First-principles data

According to LAK on r²SCAN geometries, an O atom (neighbours Ga at 1.84 Å (which has 5 O), In at 2.11 Å (6 O), In at 2.30 Å (6 O), In at 2.39 Å (5 O); 2.74 Å from the defect) at interstitial H (charge -1; as H on metal; nearest metals In at 1.8 Å, Ga at 1.9 Å, Ga at 2.7 Å, Ga at 3.2 Å and In at 3.2 Å) in amorphous In-Ga-Zn-O (In:Ga:Zn = 2:1:1) (remark: such values missed their lab check; a learned potential made the glass; the structure isn't a minimum in HSE06; usually not the lowest form at this charge; includes a lasting rearrangement of the glass) has a NQCC C_Q for ¹⁷O of -3.91 MHz and a quadrupole asymmetry parameter η of 0.47.